HISS gives the (001) surface of Sr8Ag (I4/mmm) (8.8 Å film) (remark: doubtful: the k-mesh, or the interpolation on it, may be too coarse) a work function of 2.64 eV.
DFT (r2SCAN) gives Be3GeLi6Si2 (Imm2) (remark: doubtful) a mean electron mass of 0.41 electron masses.
DFT-PBEsol gives HgPb2S3(100) surface (C2/m) (12.0 Å thick film) an ionization potential of 4.58 eV.
DFT-PBEsol gives a neutral selenium vacancy (V(Se)) in MgPb3S3Se (R3m) (32 atoms per supercell, pure elements as reference) a defect formation energy of 1.98 eV.